First-principles data

DFT-r2SCAN run on rhombohedral HfZrCN (space group R3m) finished: calculated density = 9.97 g cm⁻³, formation energy ΔEcp relative to the most competing phases = 8 meV atom⁻¹, crystal binding energy relative to isolated atoms = 7.66 eV per atom, DOS at the Fermi level = 0.23 per eV per atom
B3LYP run on orthorhombic silicon monosulfide (space group Cmcm) finished: calculated direct gap Eg^dir = 1.58 eV, calculated density = 1.31 g cm⁻³, formation energy ΔEcp relative to the most competing phases = 83 meV atom⁻¹; vs experiment: SiS (phase not stated): density 1.853 g/cm³ (288 K)
DFT-r2SCAN run on RbZnAuS2 (space group Cccm) finished: G = 11 GPa, E = 28 GPa
rev-vdW-DF2 run on SbSeBr (space group Pnma) finished: formation energy per atom = -0.44 eV per atom
r2SCAN+D4 run on trigonal Bi₂SbTe₃ (space group P-3m1) finished: G = 19 GPa, E = 46 GPa
r2SCAN, for the best-conducting or the mean polarisation run on orthorhombic La₆CoHg₂ (space group Amm2) (remark: above a zero of ε1 at 0.30 eV that is too damped to count) finished: lowest plasmon energy for the most conductive or the average polarisation = 10.19 eV
r2SCAN+rVV10 run on beta-silver gallium oxide finished: magnetic moment per atom = 0.00 μB per atom
DFT-r2SCAN run on hexagonal Mg₂MnFe₃ (space group P6₃/mmc) (remark: the magnetic order is undecided) finished: magnetic moment per atom = 0.52 μB per atom
DFT-r2SCAN run on tetragonal Ga₄GeSb₂Se (space group I-4) (remark: without LO-TO splitting) finished: top zone-centre optical mode = 271 cm^-1
HSEsol, of the electrons alone, at long wavelengths run on orthorhombic indium diiodide (space group Pnna) finished: refractive index n = 2.190, birefringence = 0.106
anisotropic Eliashberg theory in r2SCAN run on orthorhombic copper disulfide (space group Pnnm) finished: superconducting transition temperature from anisotropic Eliashberg theory in r2SCAN, including any correction for spin-orbit coupling = 0.6 K
r2SCAN+rVV10 run on tetragonal SrTe₂ (space group I4/mcm) finished: largest principal value of the r2SCAN BTE lattice thermal conductivity tensor at 300 K = 2.09 W/mK
DFT-r2SCAN run on TmVO4 (space group I41/amd) finished: largest principal value of the r2SCAN BTE lattice thermal conductivity tensor at 300 K = 8.45 W/mK
r2SCAN+rVV10, from the Fermi surface run on hexagonal HfSe (space group P-6m2) finished: direction-averaged plasma frequency = 0.96 eV
r2SCAN+rVV10 run on tetragonal magnesium indium telluride (space group I-4) finished: K0 = 28 GPa
DFT-r2SCAN run on Ti₂GeC MAX phase (space group P6₃/mmc) finished: phonon-limited resistivity at 300 K along the most conductive direction (r2SCAN) = 16.98 μΩ-cm, ρ_max/ρ_min over crystal directions in r2SCAN = 1.35, ρph(77 K) from Ziman's formula with r2SCAN = 2.38 μΩ-cm, phonon-limited (1/ρ)(dρ/dT) at T = 300 K from r2SCAN = 0.401 % per K, Drude momentum relaxation time at T = 300 K calculated with r²SCAN = 12.0 fs, intraband plasma energy at the r2SCAN level = 4.69 eV
HSE06+D3 run on BiCuO2 (space group P21/m) finished: volume = 15.6 Å3/atom
r2SCAN+rVV10 run on chalcopyrite lithium indium telluride (space group I-42d) finished: lowest optical phonon frequency ω_opt(Γ) = 43 cm^-1, top of the phonon spectrum at Γ with the LO–TO correction applied = 334 cm^-1, average polar-mode frequency ⟨ω⟩ = 104 cm^-1
r2SCAN, harmonic run on monoclinic Ni₁₉Ge₁₂ (space group C2) finished: upper limit of the r2SCAN phonon spectrum = 326 cm^-1, r2SCAN frequency of the softest cell-doubling mode (imaginary shown as negative) = 34 cm^-1, ω_upper/ω_lower of the lowest phonon gap (r2SCAN, 1 if none) = 1, RMS displacement of Ge along one axis at 0 K (r2SCAN) = 0.041 angstrom, r2SCAN Ge-projected mean phonon frequency ⟨ω⟩ = 173 cm^-1, r²SCAN average force constant of germanium = 151 N/m
BSE on r2SCAN run on YAlO3 (space group Pnma) finished: X-ray linear dichroism (XLD) at the oxygen K edge = 1.34 Mb, energy of the first O K-edge peak below the conduction band minimum (BSE) = 0.7 eV
DFT-r2SCAN run on rhombohedral NaSr₇Ru₂O₁₂ (space group R32) finished: magnetic moment per atom = 0.00 μB per atom
r2SCAN+U with the gap of HSE06, with independent particles run on inverse spinel NiFe2O4 (space group Imma) finished: k (film, λ = 193 nm) = 1.33, film RI at 193 nm = 1.94
DFT-r2SCAN run on monoclinic Pt₃Si₄(20-3) slab (space group C2/m) finished: surface energy σ = 1.15 J/m²
r2SCAN+U run on hexagonal perovskite barium nickelate(10-10) slab, ISPIN = 1 finished: surface energy σ = 0.69 J/m²